formula & case & theory & remark & result \\
\hline
substitutional C on an Si site at the coincidence interface between Pnma NiSi(010) and bilayer graphene & Si-site substitution (most open site), one solute atom every 1.13 nm², 4:21 lattice match of surface cells, rotated 12.6°, graphene under 2.4% and 1% strain & r2SCAN+rVV10 & not checked against measurements; an idealized interface, with no sites tried inside the graphene; a lower, rearranged form isn't counted & segregation energy E$_{seg}$ (zero: solute substituting in bulk NiSi, negative: bound) -0.89 eV \\
Si-site Mo at the (101) twin boundary in NiSi (MnP structure type) & Γ = 1/1.01 atoms/nm² & DFT (PBEsol) & not checked against measurements & segregation energy at the most stable site, relative to a substitutional site in bulk NiSi (negative = favorable segregation) -1.19 eV \\